Computed values

| formula | space group | case | functional | remark | result |
|---|---|---|---|---|---|
| amorphous phase of In-Ga-Zn-O with 2:1:2 cation stoichiometry | - | O atom (neighbours Zn at 2.05 Å (which has 4 O), In at 2.10 Å (4 O), In at 2.15 Å (6 O), In at 2.17 Å (4 O); 2.68 Å from the defect) at an O vacancy with one H 2.2 Å away (charge -1; as H on metal; the missing O was bonded to 3 In and 1 Ga; the metals nearest to the vacant site are Ga at 1.6 Å, In at 2.2 Å, In at 2.5 Å, In at 2.5 Å and Ga at 3.4 Å) | LAK ΔSCF on r2SCAN geometries | not checked against measurements; a learned potential made the glass; it may ionize in a larger cell; metals trap two of the electrons, and in HSE06 such forms are almost never as stable as charge +1; without the cell's charged background, about 0.2 eV higher per unit of positive charge | O 1s core-level shift (CLS) from the mean O binding energy in the pristine film 0.72 eV |
| amorphous In-Ga-O with In:Ga = 2:1 | - | O atom (neighbours Ga at 1.81 Å (which has 4 O), Ga at 1.90 Å (4 O), In at 2.13 Å (6 O); 3.4 Å from the defect) at an O vacancy (charge 0; the missing O was bonded to 1 In and 2 Ga; nearest metals In at 1.5 Å, Ga at 1.9 Å, In at 3.2 Å, Ga at 3.2 Å and Ga at 3.4 Å) | LAK ΔSCF on r2SCAN geometries | not checked against measurements; a learned potential made the glass; includes a lasting rearrangement of the glass | O 1s core-level shift (CLS) from the mean O binding energy in the pristine film 0.30 eV |
| MIM structure with a monoclinic HfO2(001) dielectric and TiN(111) electrodes | - | O atom (bonded to 2 Hf at 2.15 to 2.17 Å and 3 Ti at 2.15 to 2.42 Å; 3.1 Å from the defect's centre; 1.4 Å outside the electrode's outer plane) at interstitial N (1.4 Å outside the electrode's outer plane) in a stack | PBEsol ΔSCF on r2SCAN geometries | atoms' shifts narrowly missed their lab check; one small model of the interface; the shift's zero is unsure by a few tenths of an eV | O 1s CLS vs. the average BE 3–5.5 Å from the metal in defect-free m-HfO2(001) 0.26 eV; initial-state O 1s binding-energy shift with respect to the mean peak position 3–5.5 Å from the metal in monoclinic HfO2(001) without the defect 0.81 eV; final-state contribution to the O 1s core-level shift relative to the average line 3 to 5.5 Å from the metal in defect-free monoclinic HfO2(001) -0.55 eV |
| amorphous In-Zn-O with In:Zn = 1:3 | - | O atom (of a hydroxyl; neighbours Zn at 1.99 Å (which has 4 O), Zn at 1.99 Å (3 O), Zn at 2.25 Å (4 O); H at 0.993 Å; 0.99 Å from the defect) at an O vacancy holding two H (charge +2; as one H on metal and a hydroxyl; the missing O was bonded to 4 Zn; nearest metals Zn at 1.9 Å, Zn at 1.9 Å, Zn at 2.1 Å, Zn at 3.2 Å and Zn at 3.4 Å) | HSE06 ΔSCF on r2SCAN geometries | a learned potential made the glass; without the cell's charged background, about 0.2 eV higher per unit of positive charge | O 1s core-level shift (CLS) from the mean O binding energy in the pristine film 2.03 eV |
| amorphous phase of In-Ga-Zn-O with 3:1:2 cation stoichiometry | - | O atom (of a hydroxyl; neighbours Zn at 1.92 Å (which has 4 O), Zn at 2.03 Å (5 O), Zn at 2.15 Å (4 O); H at 0.973 Å; 0.97 Å from the defect) at interstitial H (charge +1; as a hydroxyl; nearest metals Zn at 2.4 Å, Zn at 2.5 Å, Zn at 2.7 Å, Zn at 2.8 Å and Ga at 3.1 Å) | HSE06 ΔSCF on r2SCAN geometries | a learned potential made the glass; without the cell's charged background, about 0.2 eV higher per unit of positive charge | O 1s core-level shift (CLS) from the mean O binding energy in the pristine film 1.85 eV |
| amorphous In-Zn-O with In:Zn = 5:1 | - | O atom (neighbours Zn at 2.02 Å (which has 4 O), In at 2.09 Å (6 O), In at 2.21 Å (6 O), In at 2.29 Å (6 O)), undefected host, quenched structure no. 6 | LAK ΔSCF on r2SCAN geometries | not checked against measurements; a learned potential made the glass | O 1s core-level shift (CLS) from the mean O binding energy in the pristine film -0.47 eV |
| clean monoclinic HfO2(001) slab | - | O atom (bonded to C and Si, and to Hf of the surface) of intact adsorbed Si(OEt)4, surface coverage 0.95 nm⁻² | PBEsol ΔSCF on r2SCAN+rVV10 geometries | not checked against measurements; the surface is metastable, as it has a lower form; partly dissociated, with a bond stretched by over 18%; at best metastable, as a reacted form is lower | shift in oxygen 1s binding energy from that of oxygen bonded to carbon and silicon in tetraethoxysilane vapour 0.39 eV |
| amorphous Ga-Zn-O with Ga:Zn = 1:2 | - | O atom (of a hydroxyl; neighbours Zn at 1.94 Å (which has 4 O), Zn at 2.11 Å (4 O); H at 0.974 Å; 0.97 Å from the defect) at interstitial H (charge -1; as a hydroxyl; nearest metals Zn at 2.4 Å, Ga at 2.6 Å, Zn at 2.6 Å, Ga at 2.6 Å and Zn at 3.0 Å) | LAK ΔSCF on r2SCAN geometries | a learned potential made the glass; metals trap two of the electrons, and in HSE06 such forms are almost never as stable as charge +1; without the cell's charged background, about 0.2 eV higher per unit of positive charge | O 1s core-level shift (CLS) from the mean O binding energy in the pristine film 0.16 eV |
| a-Al2O3 on a-InGaZn4O7 | - | O atom (bonded to 3 Zn at 1.97 to 2.10 Å and 1 In at 2.10 Å; 2.9 Å from the defect's centre; 2.9 Å into the amorphous InGaZn4O7 from the interface) at an O vacancy with added N (charge -1; 2.1 Å into the amorphous InGaZn4O7 from the interface) in a stack | HSE06 ΔSCF | atoms' shifts narrowly missed their lab check; one small model of the interface | O 1s BE shift vs. the same atom without the defect -0.68 eV |
| β-Ga2O3 | C2/m | Al on Ga's site next to Ca on Ga's site, charge -1, on the Ga site with 6 O at 1.94 to 2.07 Å, atom: O with 1 Ga at 1.80 Å, 1 Al at 1.82 Å and 1 Ca at 2.21 Å, 1.8 Å from the defect | HSE06 ΔSCF on r2SCAN geometries | such values missed their lab check | O 1s BE shift referenced to the same crystallographic site in the pristine host -1.12 eV; O 1s BE shift referenced to the mean over O sites in the pristine host -1.35 eV |
| a-Al2O3 on a-InGa3Zn2O8 | - | O atom (bonded to 1 Al at 1.77 Å, 1 Ga at 1.88 Å and 1 Zn at 1.99 Å; bonded to the added Al; 1.5 Å into the amorphous InGa3Zn2O8 from the interface) at Al on Ga's site (charge 0; 2.1 Å into the amorphous InGa3Zn2O8 from the interface) in a stack | HSE06 ΔSCF | atoms' shifts narrowly missed their lab check; one small model of the interface | E_B − ⟨E_B⟩ for O 1s (average taken inside the amorphous InGa3Zn2O8 without the defect) -0.40 eV |
| wurtzite ZnO | P63mc | Cu on Zn's site next to Ga on Zn's site, charge 0, atom: O with 1 Ga at 1.83 Å, 2 Zn at 1.97 Å and 1 Cu at 2.38 Å, 1.8 Å from the defect | HSE06 ΔSCF on r2SCAN geometries | such values missed their lab check | O 1s binding energy shift with respect to the pristine bulk -0.02 eV |